Q: What does r²SCAN give for the Ru-Pt compound Ru5Pt (P-6m2)?
A: The unit-cell edge length a is 2.715 Å, the length of lattice vector c is 12.98 Å, the density ρ is 14.04 g/cc, the mean nearest-neighbour (NN) spacing is 2.623 Å and the closest atom–atom distance is 2.592 Å.

Task: estimate the r²SCAN result for yttrium nickelate (YNiO3) (Pnma).
Answer: unit-cell edge length a 5.492 Å, cell length b 7.396 Å, length of lattice vector c 5.168 Å, density ρ 6.189 g/cc, mean nearest-neighbour (NN) spacing 1.995 Å and closest atom–atom distance 1.922 Å

Q: What does r²SCAN give for the point defect Zn_Si in zirconium iron silicide Zr6FeSi2 (P31m) (1 of 6 replaced)?
A: The unit-cell edge length a is 7.569 Å, the length of lattice vector c is 3.495 Å, the average bond length at the dopant site (9 nearest neighbors) is 2.937 Å and the volume change per atom is 0.497 %.

Task: estimate the r²SCAN result for the point defect Ag_In (next to 11 Au and 1 In) in Au-In compound Au8In3 (C2/m) (1 of 9 replaced).
Answer: unit-cell edge length a 9.430 Å, cell length b 4.200 Å, length of lattice vector c 10.52 Å, average bond length at the dopant site (12 nearest neighbors) 2.953 Å and volume change per atom -0.753 %

Q: What does GGA-PBEsol give for Si2CGe (C2/m)?
A: The unit-cell edge length a is 11.63 Å, the cell length b is 3.505 Å, the length of lattice vector c is 6.299 Å, the density ρ is 3.699 g/cc, the mean nearest-neighbour (NN) spacing is 1.962 Å and the cell angle beta (conventional cell) is 99.94 deg.

Q: What does r²SCAN give for the scandium rhodium gallium silicide Sc3RhGa3Si2 (P-62m)?
A: The unit-cell edge length a is 6.569 Å, the length of lattice vector c is 4.035 Å, the density ρ is 5.540 g/cc, the mean nearest-neighbour (NN) spacing is 2.606 Å and the closest atom–atom distance is 2.530 Å.

Task: estimate the r²SCAN result for BaCu2Al (Pmmn).
Answer: unit-cell edge length a 4.330 Å, cell length b 7.040 Å, length of lattice vector c 6.063 Å, density ρ 5.236 g/cc, mean nearest-neighbour (NN) spacing 2.652 Å and closest atom–atom distance 2.476 Å

Task: estimate the r²SCAN result for MgTi4SnC2 (P-6m2).
Answer: unit-cell edge length a 3.135 Å and length of lattice vector c 14.30 Å

Q: What does rVV10 give for AsSeCl (C2/m)?
A: The unit-cell edge length a is 12.50 Å, the cell length b is 3.787 Å and the length of lattice vector c is 6.574 Å.

Q: What does GGA-PBEsol give for Ru substituting for Fe in TiMnFe2Ir2Al2 (P-4m2) (1 in 8)?
A: The unit-cell edge length a is 4.163 Å, the length of lattice vector c is 5.879 Å, the average bond length at the dopant site (14 nearest neighbors) is 2.738 Å and the volume change per atom is 0.845 %.

Q: What does GGA-PBEsol give for the point defect Cd_Cu (site 2 of 2) in Co-Ag-Cu compound Co7Ag5Cu2 (P3m1) (Cd doping level: 25%)?
A: The unit-cell edge length a is 2.654 Å, the length of lattice vector c is 30.32 Å, the average bond length at the dopant site (12 nearest neighbors) is 2.788 Å and the volume change per atom is 2.058 %.

Q: What does r²SCAN give for Ti3TaGe2Si6 (C222)?
A: The unit-cell edge length a is 8.360 Å, the cell length b is 8.606 Å and the length of lattice vector c is 4.843 Å.

Task: estimate the r²SCAN result for the point defect S_N (site 2 of 2) in scandium titanium nitride ScTi5N6 (C2/m) (1 of 24 replaced).
Answer: unit-cell edge length a 5.274 Å, cell length b 9.129 Å, length of lattice vector c 5.280 Å, average bond length at the dopant site (6 nearest neighbors) 2.355 Å and volume change per atom 2.526 %

Task: estimate the r²SCAN result for In substituting for Zr in ZrTe (P-6m2) (1 in 18).
Answer: unit-cell edge length a 3.815 Å, length of lattice vector c 3.903 Å, average bond length at the dopant site (6 nearest neighbors) 3.035 Å and volume change per atom 1.386 %

Task: estimate the r²SCAN result for MgAgSe2O6 (C2/m).
Answer: unit-cell edge length a 8.336 Å, cell length b 5.442 Å and length of lattice vector c 6.479 Å

Q: What does r²SCAN give for ordered AlP0.25Sb0.75 (R3m)?
A: The unit-cell edge length a is 4.245 Å and the length of lattice vector c is 41.68 Å.